DFT results

Mo₂Ru₄CuAl in R-3m, (11-20) face, 4.3 Å film
functional: DFT (PBEsol)
density of states within about 0.2 eV of the Fermi level: 0.991 states/eV per atom

Mg3Y4Bi in R-3m, (11-20) surface, 10.6 Å film
functional: BEEF-vdW
density of states within about 0.2 eV of the Fermi level: 1.068 states/eV per atom

vanadium(II) sulfide (VS) in Pnma, (110) face, 6.9 Å film
functional: vdW-DF-cx
density of states within about 0.2 eV of the Fermi level: 1.018 states/eV per atom

Pt3NiAl5 in P3m1, (11-20) surface, 8.3 Å film
functional: hybrid DFT (HSE06)
density of states within about 0.2 eV of the Fermi level: 0.419 states/eV per atom

Mo₂AlC in R3m
functional: DFT (LDA)
density of states within about 0.2 eV of the Fermi level: 0.538 states/eV per atom
mean Fermi velocity: 4.367 10⁵ m/s

Rh₄NiSi₂ in R-3m
functional: r2SCAN+rVV10
remark: doubtful: a missing or small moment may come from starting with too little spin, or none
density of states within about 0.2 eV of the Fermi level: 0.721 states/eV per atom

Hf₂PtGa₂ in C2/m, (100) face, 9.0 Å film
functional: WC
density of states within about 0.2 eV of the Fermi level: 0.759 states/eV per atom

Sc₃Pd₂In₃ in P-62m
functional: DFT (PBEsol)
density of states within about 0.2 eV of the Fermi level: 0.605 states/eV per atom
shear modulus (Hill average): 43.74 GPa
Young's modulus (Hill average): 113.8 GPa
elastic constant C11: 160.8 GPa
elastic constant C12: 75.10 GPa
elastic constant C13: 68.64 GPa